DFT-LDA gives Nb2S3Se [P3m1] (remark: doubtful) a density of states within about 0.4 eV of the Fermi level of 0.691 states/eV per atom.